Simulation summary

ordered MgTe0.75S0.25 in #25
functional: r2SCAN+rVV10
square root of the a-axis mean-square displacement of Mg at 298 K: 0.135 angstrom
r.m.s. amplitude of vibration of magnesium parallel to the b axis at 298 K: 0.131 angstrom
√⟨u_c²⟩ of Mg at 298 K: 0.141 angstrom
square root of the a-axis mean-square displacement of Te at 298 K: 0.128 angstrom
r.m.s. amplitude of vibration of tellurium parallel to the b axis at 298 K: 0.122 angstrom
√⟨u_c²⟩ of Te at 298 K: 0.132 angstrom

SrSbO2F in #11
functional: r²SCAN
square root of the a-axis mean-square displacement of Sr at 298 K: 0.099 angstrom
r.m.s. amplitude of vibration of strontium parallel to the b axis at 298 K: 0.084 angstrom
√⟨u_c²⟩ of Sr at 298 K: 0.112 angstrom
square root of the a-axis mean-square displacement of Sb at 298 K: 0.144 angstrom
r.m.s. amplitude of vibration of antimony parallel to the b axis at 298 K: 0.092 angstrom
√⟨u_c²⟩ of Sb at 298 K: 0.100 angstrom

Zn2P2S7 in #5
functional: r²SCAN
square root of the a-axis mean-square displacement of S at 298 K: 0.113 angstrom
r.m.s. amplitude of vibration of sulfur parallel to the b axis at 298 K: 0.111 angstrom
√⟨u_c²⟩ of S at 298 K: 0.109 angstrom

Mg2MnTaO6 in #1
functional: r2SCAN+U
square root of the a-axis mean-square displacement of Mg at 298 K: 0.071 angstrom
r.m.s. amplitude of vibration of magnesium parallel to the b axis at 298 K: 0.070 angstrom
√⟨u_c²⟩ of Mg at 298 K: 0.072 angstrom
square root of the a-axis mean-square displacement of Mn at 298 K: 0.057 angstrom
r.m.s. amplitude of vibration of manganese parallel to the b axis at 298 K: 0.059 angstrom
√⟨u_c²⟩ of Mn at 298 K: 0.055 angstrom